1. amorphous InGaZnO4 of low density (5.24 g/cm³), O atom (neighbours Ga at 1.91 Å (which has 4 O), Zn at 1.97 Å (4 O), Zn at 2.04 Å (4 O), In at 2.32 Å (4 O); 3.29 Å from the defect) at an O vacancy holding one H (charge 0; as H on metal; the missing O was bonded to 1 In, 1 Ga and 1 Zn; nearest metals Zn at 2.1 Å, Ga at 2.2 Å, In at 2.3 Å, Zn at 2.8 Å and In at 3.0 Å): HSE06 on r²SCAN geometries (remark: not checked against measurements; a learned potential made the glass; this form is never the stable one in HSE06) oxygen-17 isotropic hyperfine coupling (HFC) -117 MHz, smallest-magnitude principal value of the ¹⁷O hyperfine tensor -105 MHz, ¹⁷O HFC tensor principal value of intermediate magnitude -105 MHz, largest-magnitude principal component of the oxygen-17 hyperfine interaction -142 MHz
2. am-Ga2O3, O atom (neighbours Ga at 1.83 Å (which has 4 O), Ga at 1.84 Å (4 O), Ga at 1.89 Å (3 O); 2.89 Å from the defect) at an O vacancy (charge +1; the missing O was bonded to 3 Ga; nearest metals Ga at 1.8 Å, Ga at 1.8 Å, Ga at 2.8 Å, Ga at 3.1 Å and Ga at 3.6 Å): HSE06 on r²SCAN geometries (remark: not checked against measurements; a learned potential made the glass; this form is never the stable one in HSE06) oxygen-17 isotropic hyperfine coupling (HFC) -83.0 MHz, smallest-magnitude principal value of the ¹⁷O hyperfine tensor -74.0 MHz, ¹⁷O HFC tensor principal value of intermediate magnitude -74.0 MHz, largest-magnitude principal component of the oxygen-17 hyperfine interaction -101 MHz